First-principles data

crystal, space group, system, functional, remark, result
2H-aluminum nitride, -, "As substituting for N (AsN), charge +2, spin 1, about Cs symmetry, nucleus: N with 4 Al at 1.84 to 1.90 Å, 3.28 Å from the atom with the most spin, mean of 2 alike", r²SCAN on HSE06 geometries, in a test radical the isotropic part was over 25% off the all-electron value, isotropic hyperfine parameter A_iso of ¹⁴N 2.95 MHz; nitrogen-14 anisotropic hyperfine parameter (A∥ − a)/2 1.59 MHz
surface dissociation step CH2CHCH2* + * → CH2CHCH* + H* on Co/Si-terminated CoSi(100), -, -, harmonic transition-state theory on rev-vdW-DF2, "this method missed its lab check on barriers; the barrier may be too low, as DFT didn't follow the whole path", "lg(k_fwd/s⁻¹) at 200 °C 2.0; lg(k_fwd/s⁻¹) at 300 °C 4.1; lg(k_fwd/s⁻¹) at 400 °C 5.6; log10 kb (s⁻¹ per site, unit coverages) at 300 °C 7.7"
beta-gallium(III) oxide, #12, "oxygen monovacancy (V_O), 4-fold coordinated O site, charge state 0, isotropic average", r²SCAN + T-matrix and Boltzmann transport, this method missed its lab check; a lower structure may have been missed; this charge state may not be the stable one, "κph (T = 300 K, n_def = 1 × 10¹⁷ cm⁻³) 18.7 W m⁻¹ K⁻¹; lattice thermal conductivity at 300 K for a defect concentration of 1 × 10¹⁸ cm⁻³ 18.7 W m⁻¹ K⁻¹; 300 K lattice thermal conductivity at a defect density of 1E19 cm-3 18.2 W m⁻¹ K⁻¹; phonon thermal conductivity at 300 K and a defect density of 1 × 10²⁰ cm⁻³ 15.2 W m⁻¹ K⁻¹; lattice thermal conductivity (LTC) with 1 × 10^21 defects/cm^3 at T = 300 K 8.71 W m⁻¹ K⁻¹"
"shorted PbTiO3-based FeCAP (P4mm phase, (001) orientation) with V(001) electrodes", -, "16 cation planes thick, ending in TiO2 below and PbO above, bcc V strained to fit the film, abrupt single-domain model, at the bottom electrode", r²SCAN+rVV10, "this method missed its lab check; the electrode is strained by up to 7.9%; carriers spilled into the film in r2SCAN+rVV10, so barriers and fields reflect a pinned band edge, not the interface; sensitive to the k-mesh; includes any change in the interface's bonding", change in the interfacial barrier EC − EF on ferroelectric switching (P away from minus toward the electrode) 0.22 eV; thick-film-scaled change in the interfacial barrier EC − EF on ferroelectric switching (P away from minus toward the electrode) 0.22 eV; λ_eff 0.011 angstrom
gaseous ScBr2(NH2), -, name: amidodibromoscandium, PBE0-D3(BJ)//ωB97X-D3(BJ), not checked against measurements, vertical ionisation energy (VIE) 9.96 eV; ionization energy (adiabatic) 9.22 eV; vertical electron affinity 1.05 eV; adiabatic electron affinity (EA_a) 1.26 eV; vertical detachment energy (VDE) of the anion 1.48 eV
intermediate in the gas-phase exchange of ligands between Ti(CH3)Cl3 and BH3 to give TiH(CH3)Cl2 and BH2Cl, -, "singlet, with both the reactant and the product bonds", ωB97M-V//ωB97X-D3(BJ), not checked against measurements, H − H(separated reactants) at 298 K -60.1 kJ/mol
zirconium disilicide, #63, V_Zr–V_Si complex, r2SCAN, this method missed its lab check on diffusion in compounds, effective E_f of the defect in stoichiometric material at 300 °C 2.42 eV
"m-HfO2 (-111) slab in vacuum (P21/c, 5 cation layers)", -, with 5 adsorbed H2O per face in a 44 Å² surface unit cell, r²SCAN on r²SCAN+rVV10 geometries, the same calculation in r2SCAN+rVV10 missed its lab check, "E_surf (mean of both faces, relative to the crystal and free H2O at 0 K) -0.69 J/m2; integral adsorption energy per H2O, starting from the uncovered film (negative for exothermic uptake) -1.061 eV"
amorphous In-Ga-Zn-O (In:Ga:Zn = 1:1:4), -, "O atom (of a hydroxyl; neighbours Ga at 1.99 Å (which has 5 O), Zn at 2.01 Å (4 O), Zn at 2.18 Å (5 O); H at 0.979 Å; 0.98 Å from the defect) at interstitial H (charge +1; as a hydroxyl; nearest metals Zn at 2.4 Å, Ga at 2.5 Å, Zn at 2.7 Å, Zn at 2.7 Å and Zn at 2.7 Å)", r²SCAN with half a core hole, such values missed their lab check; a learned potential made the glass; includes a lasting rearrangement of the glass, O K-edge XAS onset shift vs. the same atom in the defect-free structure 1.84 eV; O K-edge XAS centroid shift vs. the same atom in the defect-free structure 1.57 eV
Ge (Fd-3m) with As on 0.781% of the Ge sites (3.4×10²⁰ cm⁻³), -, "periodic array of neutral dopants, at the undoped r2SCAN lattice, conduction band edge taken at L", r2SCAN, the same calculation in HSE06 missed its lab check, "relative shift in the optical (conductivity) effective mass caused by the spin–orbit interaction (undoped host, rigid-band model, matched electron concentration) 0.0 %"
net deposition reaction MoF5 (g) + 13⁄2 SiH3Cl (g) -> MoSi2 (s) + 5⁄4 SiF4 (g) + 13⁄4 SiCl2 (g) + 39⁄4 H2 (g), -, -, rev-vdW-DF2, "this method missed its lab check, putting depositions too far uphill", "electronic energy change of the reaction, ΔE -3.36 eV; Gibbs reaction energy at 200 °C, all gases at 1 bar each -7.15 eV; Gibbs reaction energy at 300 °C, all gases at 1 bar each -7.85 eV; Gibbs reaction energy at 400 °C, all gases at 1 bar each -8.56 eV"
ScPtGa intermetallic, #62, "r²SCAN meta-GGA geometry, axes labelled c, a, b from longest to shortest", LAK, -, "a-axis ρ₀λ figure of merit in the constant-mean-free-path approximation 9.78 ×10⁻¹⁶ Ω m²; resistivity–mean free path product for transport along b, constant-λ approximation 13.7 ×10⁻¹⁶ Ω m²; (ρ₀λ)_c, constant mean free path 22.9 ×10⁻¹⁶ Ω m²; ρλ (constant λ, from direction-averaged σ) 13.7 ×10⁻¹⁶ Ω m²"
amorphous SiO2 with 4.1 OH per nm², -, "N atom (in C16H41HfN4; bonded to H, 2 C and Hf; donating an H bond to O) of reacted Hf(NEt2)4 (turned into C16H41HfN4 (with H from the slab, on O)), coverage 0.34 per nm²", HSE06 ΔSCF on r²SCAN+rVV10 geometries, "its lab check passed, but had no case like this; one small patch, and a learned potential made the glass; the surface is metastable, as it has a lower form; other products may be lower", N 1s XPS binding energy referred to the vacuum level of the surface before adsorption and calibrated to a single measured peak 405.26 eV
gas-phase dissociation BH2(NHMe) → BH2 + NHMe, -, -, PBE0-D3(BJ)//ωB97X-D3(BJ), not checked against measurements, bond dissociation energy at 0 K 5.74 eV
an O vacancy with added F near the interface of HfO2 on Si(001), -, "0.3 Å into the amorphous HfO2 from interface 1, the upper (001) face of Si against HfO2", HSE06, one site in one model; the defect moves or rebonds away from this site; a nearby site is lower; not checked against measurements, "ΔE_pass (molecular F2 reference, EF at Si midgap, negative if exothermic) -4.31 eV; ΔE_rxn for passivation (HF in, 1/2 H2 out, EF at Si midgap, neg. = exothermic) -1.41 eV"
bare Ru(0001), -, "reaction [C4H9S]* + HfI4 → I* + [C4H9S]HfI3 at a full inhibitor layer of butanethiol (bound by BuSH → C4H9S* + ½ H2; 5.7 per nm²), less one molecule per cell,, 1.57 nm² cell, gas at 10 Pa", transition-state theory on r²SCAN+rVV10, "not checked against measurements; a lower path may exist; from a constrained structure, not a true saddle; the top may be a constrained point on the way into the layer; with estimated vibrations", Arrhenius activation energy of the surface reaction starting from the adsorbed state at 250 °C 1.61 eV; log10 of the prefactor of the reaction from the adsorbed state in s⁻¹ at 250 °C 12.7; log10 of the forward rate constant from the adsorbed state (s⁻¹) at 250 °C -2.7; log10 of the probability of reaction per gas-surface collision at 250 °C -14.7